Calculated properties

Calculations on a free-standing (111) slab of polar orthorhombic (Pca21) ZrO₂ with 5 cation layers (polarization along c, 2 F⁻ adsorbed on the positive surface and 2 O replaced by F on the negative surface per 46 Å² cell) with r²SCAN+rVV10 (remark: not checked against measurements; includes the effect of the field from its faces' net charge) yield an excess stress per surface in the direction of the 7.17 Å cell edge (positive values tensile) of 3.26 N/m, a half the slab's total excess 2D stress perpendicular to the 7.17 Å lattice vector (tensile positive) of 2.97 N/m and an excess shear stress abs(σ_12) per slab surface (axis 1 along the 7.17 Å lattice vector) of 0.95 N/m.